Computed values

According to r²SCAN+U, Cs2KNiF6 in I4/mmm (remark: the magnetic order is undecided) has a total magnetic moment per atom of 0.10 μ_B/atom.
According to DD-RSH-CAM with spin-orbit coupling, Rb3SbBrCl5 in P1 has an offset of the lowest direct gap above the band gap calculated with DD-RSH-CAM of 0.05 eV.
According to GW (G0W0@HSE06), La(SeO4)Br in Pc (start: HSE06) has a calculated VBM–CBM gap of 5.82 eV.
According to r²SCAN, HfNb2B2C in Cmmm has a crystal density of 9.21 g/cc, an energy above the convex hull of competing phases of 80 meV atom⁻¹, an atomisation energy per atom of 7.39 eV/atom and a total DOS at the Fermi energy of 0.24 per eV per atom.